Computed values

crystal  case  theory  effective coordination number of carbon  average bond length of C [Å]
non-polar orthorhombic (Pbcn) Hf0.5Zr0.5O2 with C on 3.12% of the anion sites and compensating vacancies on 3.12% of the O sites  stress-free, one quasi-random Hf16Zr16C2O60 cell  r2SCAN+rVV10  3.7  2.219